We ran PBEsol ΔSCF on r2SCAN+rVV10 geometries on a C atom (in CH3AlCl; bonded to 3 H and Al) of reacted AlMe2Cl (split into CH3AlCl (on O) and CH3 (on Si)) on amorphous SiO2 with 4.1 F atoms/nm² (coverage 0.69 per nm²) (remark: not checked against measurements; one small patch, and a learned potential made the glass; the surface is metastable, as it has a lower form; other products may be lower) and found that its shift in C 1s binding energy from that of C bonded to 3 H and Al in gas-phase dimethylaluminum chloride (DMAC) is -0.54 eV.